Computed values

K2PdS2 [Immm, #71], (100) face, 9.0 Å slab by DFT-r2SCAN => specific surface energy 0.9 J m-2